We ran r2SCAN+rVV10 on a sheet of PtNb2S6 (C2/m) (1 layer) and found that its computed band gap is 0.00 eV.
We ran HSE12s+SOC on the (100) facet of ordered Mg$_{0.4}$Cd$_{0.4}$Zn$_{0.2}$S (Imm2, no. 44) (d$_{slab}$ = 6.0 Å) and found that its computed band gap is 3.20 eV.
We ran HSE06 on Zr$_{2}$Fe$_{2}$Cu (C2/c, no. 15) and found that its computed band gap is 0.00 eV.
We ran RS-DDH on LaCN2Cl (P21/m) and found that its computed band gap is 5.13 eV.
When the (001) facet of Pd$_{2}$Au (C2/c, no. 15) (d$_{slab}$ = 11.6 Å) is calculated with r2SCAN, the computed band gap is 0.00 eV.
When BaPdIn (P2$_{1}$3, no. 198) is calculated with HSE06, the computed band gap is 0.00 eV.
We ran HSE06 on the (010) facet of In$_{3}$B$_{2}$PAs$_{4}$ (Imm2, no. 44) (d$_{slab}$ = 7.6 Å) and found that its computed band gap is 0.00 eV.
When the (100) facet of ordered In$_{0.6}$Ga$_{0.4}$P$_{0.2}$Sb$_{0.8}$ (Imm2, no. 44) (d$_{slab}$ = 8.8 Å) is calculated with HSE06, the computed band gap is 1.07 eV.
We ran HSE06@PBE on the (110) facet of ordered CdSe$_{0.5}$Te$_{0.5}$ (Pmn2$_{1}$, no. 31) (d$_{slab}$ = 8.0 Å) and found that its computed band gap is 1.73 eV.
We ran HSE06 on the (11$\bar{2}$0) facet of In$_{5}$NAs$_{3}$Sb (R3m, no. 160) (d$_{slab}$ = 8.4 Å) and found that its computed band gap is 0.98 eV.
We ran r2SCAN+SOC on the (100) facet of SrIr$_{2}$SnSb (P4/nmm, no. 129) (d$_{slab}$ = 8.8 Å) and found that its computed band gap is 0.00 eV.
We ran SOGGA on the (110) facet of ScTiPd$_{2}$ (P4/mmm, no. 123) (d$_{slab}$ = 6.7 Å) and found that its computed band gap is 0.00 eV.